{"formula": "reaction Co(CH2CHCH2)(CO)3* → Co(CH2CHCH)(CO)3* + H* on Si-terminated CoSi2(111) precovered with 5.4 CH3 per nm²", "case": "slab area 1.49 × 10⁻¹⁴ cm² per cell", "xc": "harmonic transition-state theory on rev-vdW-DF2", "remark": "this method missed its lab check on clean surfaces' barriers; the surface itself rearranges; any barrier to entering the layer is left out; may be too fast, as any rise to the separated fragments isn't counted", "log10 of the reactive sticking probability at 300 °C, assuming no blocking by the layer": -3.2}
{"formula": "reaction Rh(EtCp)(cod)* → Rh(EtCp)* + cod* on Rh(111) precovered with 7.6 O per nm²", "case": "1.57 nm² cell, cod: 1,5-cyclooctadiene", "xc": "harmonic transition-state theory on optB88-vdW//rev-vdW-DF2", "remark": "the same calculation in rev-vdW-DF2 missed its lab check on clean surfaces' barriers; the layer has a lower arrangement that the search missed; the search may have missed a lower arrangement of the layer; the path may rise further; only an estimate, as no saddle converged; may be too fast, as any rise to the separated fragments isn't counted", "log10 of the reactive sticking probability at 300 °C, assuming no blocking by the layer": -1.5}
{"formula": "an O vacancy with added H near the interface of amorphous La2O3 on amorphous SiO2", "case": "3.1 Å into the amorphous La2O3 from interface 1", "xc": "TASK", "remark": "one site in one model; the passivant doesn't stay bonded at the defect; includes a wider rearrangement of the stack; the same calculation in HSE06 missed its lab check", "Et − Ev (+3/+1), a-La2O3 [eV]": 2.44}
{"formula": "amorphous SiO2 with 4.1 OH/nm²", "case": "band of the antisymmetric C-H stretch of CH3 bonded to O (2 modes per cell) at the reacting site after the step O-H* + SiMe3(OMe) → O-SiMe2(OMe)* + CH4, computational cell 1.5 nm² in area", "xc": "rev-vdW-DF2", "remark": "one small patch, and a learned potential made the glass; the product may have lower forms", "avg. bond length (stretching bonds) [Å]": 1.101}
{"formula": "platinum dialuminide (PtAl2)", "sg": "No. 225", "case": "titanium substituting for aluminum (Ti_Al)", "xc": "optB86b-vdW on r2SCAN geometries", "remark": "not checked against measurements", "dissolution energy of Ti with elemental bulk Ti and Al as reference states [eV]": 0.51}
{"formula": "ScAl7N8", "sg": "Cm", "case": "interstitial Pt, an ordered alloy, with the pure elements as reservoirs", "xc": "HSE", "remark": "a lower state may be missing; not converged with the cell's size; a hybrid suits this metal reservoir poorly; not checked against measurements", "defect formation energy at mid-gap [eV]": 4.96, "thermodynamically stable charge state at EF = E_VBM + Eg/2 [e]": 0.00, "defect formation energy at the valence band maximum (q = +1) [eV]": 3.58, "defect formation energy at the valence band maximum (q = 0) [eV]": 4.96, "defect formation energy at the valence band maximum (q = -2) [eV]": 15.01}
{"formula": "clean Pd(111)", "case": "surface Pd atom (bonded to 9 Pd, and to F of the adsorbate; level with the adsorbate-free surface's top heavy atom; one of 6 alike) beside reacted F2 (split into 2 × F (on Pd)), surface coverage 0.95 nm⁻²", "xc": "r2SCAN ΔSCF on r2SCAN+rVV10 geometries", "remark": "its lab check passed, but had no case like this; other products may be lower", "Pd 3d5/2 BE (vs. EF, one-point calibration to experiment) [eV]": 334.80, "XPS chemical shift of Pd 3d5/2 from the substrate component [eV]": -0.29, "initial-state component of the Pd 3d5/2 binding energy shift with respect to the substrate line [eV]": -0.26, "core-hole screening contribution to the Pd 3d5/2 BE shift relative to the substrate signal [eV]": -0.03}
{"formula": "Zr(NMe2)4 adsorbed on Ge(100)-(2×1), with one OH and one H on each dimer, and every OH on the same side of the row", "case": "coverage 0.78 per nm², reacted: ZrC8H25N4 (with H from the surface, on O)", "xc": "RPBE-D3//r2SCAN+rVV10", "remark": "not checked against measurements; other products may be lower", "E_ads for reactive adsorption from the gas phase (negative if exothermic) [eV]": -2.39}
{"formula": "Cu3Al", "sg": "Pmmn", "case": "free-standing 0.64 nm thick (010) film, with the a axis shorter than b, 5 atomic layers, both faces Al/Cu-terminated, 300 K, current along [100], by projection on atomic spheres", "xc": "r²SCAN", "G_layer/G_total (ballistic, layer 1 from the top, Al/Cu) [%]": 17.6, "relative contribution of atomic layer 2 from the top (copper) to the ballistic conductance [%]": 24.7, "G_layer/G_total (ballistic, layer 3 from the top, Al/Cu) [%]": 15.5}
{"formula": "bixbyite indium(III) oxide", "case": "carbon substituting for oxygen (C_O), total magnetization (μB): 0 for q = +6, 1 for q = +5", "xc": "DD-r2SCAN", "remark": "it has rearranged away from the named sites; one charge is never the lowest (negative U); an unsure charge correction; the host also self-traps holes; such barriers missed their lab check, and real ones can be far lower", "classical barrier to hole trapping by the defect in charge state +5, from configuration-coordinate curves [eV]": 0.29}
{"formula": "amorphous In-Ga-Zn oxide (In:Ga:Zn = 1:3:2)", "case": "O atom (bonded to 2 Ga and 1 Zn; 2.77 Å from the defect) at an O vacancy holding one H (charge -1; as H on metal; the missing O was bonded to 2 Ga and 1 Zn; nearest metals Ga at 1.5 Å, Ga at 1.6 Å, Zn at 2.0 Å, Ga at 3.5 Å and Zn at 3.5 Å)", "xc": "r²SCAN", "remark": "not checked against measurements; a learned potential made the glass; metals trap two of the electrons, and in HSE06 such forms are almost never as stable as charge +1; without the cell's charged background, about 0.2 eV higher per unit of positive charge; with the core hole its sign may differ", "initial-state contribution to the O 1s binding energy shift from the average over O atoms in the defect-free film [eV]": -0.07, "initial-state oxygen 1s core-electron binding energy minus that of the same atom without the defect [eV]": -0.19}
{"formula": "hexagonal La2O3", "sg": "P-3m1", "case": "Sr on La's site next to Zr on La's site, charge 0, atom: Sr with 7 O at 2.42 to 2.97 Å, part of the defect", "xc": "PBEsol ΔSCF on r2SCAN geometries", "remark": "such values missed their lab check, which had only other elements", "Sr 3d core-level shift with respect to Sr_La in the -1 charge state [eV]": 0.26}